compound & space group & case & theory & remark & E_form [eV atom⁻¹] & experiment \\
\hline
Zr4Se2TeS5 & Cm & - & r²SCAN+SOC & doubtful: it includes the strain energy of another functional's geometry & -1.66 & - \\
B2O3-II & - & - & HSE06 & - & -2.47 & B2O3 (phase not stated): formation enthalpy = -305.3 kcal/mol (298 K) \\
Ag2AlInS2Te2 & C2 & - & revTPSS & doubtful: it includes the strain energy of another functional's geometry & -0.34 & - \\
LiSbO2 & P21/m, No. 11 & - & MACE-MPA-0+D3(BJ) (machine-learned potential) & doubtful: it relaxed to a cell whose proportions differ from the given one's by over 8% & -1.78 & - \\
TaRu2Co & Pmm2, No. 25 & - & PBEsol & - & -0.20 & - \\
MnBiO & R-3m & - & PBEsol & - & -0.74 & - \\
Hf3PdCoPtAl3 & P-6, No. 174 & - & BEEF-vdW & - & -0.75 & - \\
Mn2GeAl & P4/mmm, No. 123 & - & LDA & doubtful: it includes the strain energy of another functional's geometry & -0.07 & - \\
ScNbO4 & P-4m2, No. 115 & - & SCAN+rVV10 & - & -3.36 & - \\
PtNiAl2 & Fm-3m & - & HSE06 & - & -0.96 & - \\
AlInS3 & R3m, No. 160 & - & r2SCAN & doubtful: it includes the strain energy of another functional's geometry & -0.93 & - \\
La4CoBi2 & I4/mmm, No. 139 & - & SevenNet-l3i5 (machine-learned potential) & - & -0.69 & - \\
Sn3CdS4 & Pm-3m, No. 221 & - & PET-OMat-S (machine-learned potential) & - & -0.42 & - \\
HfWO5 & C2/m, No. 12 & ordered Cm structure with 86% unlike-atom pairs & r2SCAN & - & -2.95 & - \\
SrCaCuO2F2 & Cmcm, No. 63 & - & SevenNet-0 (machine-learned potential) & - & -2.66 & - \\
La2TiN2Se2 & I4/mmm, No. 139 & - & SCAN+rVV10 & - & -2.08 & - \\